Calculated properties

Mn3Ga2Al2 (C2/m, monoclinic) was studied in r2SCAN, where its d ln μ/d ln V of the magnetic moment μ equals 0.92 and its bulk modulus (K) equals 98.5 GPa. Within r2SCAN, Sc2MnSi2 (C2/m, monoclinic) is found to have a d ln μ/d ln V of the magnetic moment μ of 1.14 and a bulk modulus (K) of 100 GPa. Ti4NbZn (C2/m) was studied in r2SCAN, where its d ln μ/d ln V of the magnetic moment μ equals 5.46 and its bulk modulus (K) equals 120 GPa. Co2NiPt3 (Cmmm, orthorhombic) was studied in r2SCAN, where its d ln μ/d ln V of the magnetic moment μ equals 0.42 and its bulk modulus (K) equals 227 GPa. V3Pt5 (P4/mmm) was studied in r2SCAN, where its d ln μ/d ln V of the magnetic moment μ equals 5.52 and its bulk modulus (K) equals 240 GPa. ZrFe4Rh (F-43m, cubic) was studied in r2SCAN, where its d ln μ/d ln V of the magnetic moment μ equals 0.71 and its bulk modulus (K) equals 176 GPa. Within r2SCAN, La2CoPdC (P4/mmm) is found to have a d ln μ/d ln V of the magnetic moment μ of 2.69 and a bulk modulus (K) of 92.2 GPa. Within r2SCAN, YCrFeSi2 (I-4m2, tetragonal) is found to have a d ln μ/d ln V of the magnetic moment μ of 0.95 and a bulk modulus (K) of 129 GPa. Within r2SCAN, AgPtIrO6 (P-31c, trigonal) is found to have a d ln μ/d ln V of the magnetic moment μ of 1.10 and a bulk modulus (K) of 84.1 GPa. Within r2SCAN, ScV4Si3 (Amm2, orthorhombic) is found to have a d ln μ/d ln V of the magnetic moment μ of 4.81 and a bulk modulus (K) of 133 GPa. BaYMn2O5 (P4/mmm, tetragonal) was studied in r²SCAN+U, where its d ln μ/d ln V of the magnetic moment μ equals 0.24 and its bulk modulus (K) equals 129 GPa. Within r²SCAN+U, AgCu3Ni4O12 (Im-3) is found to have a d ln μ/d ln V of the magnetic moment μ of 2.67 and a bulk modulus (K) of 171 GPa.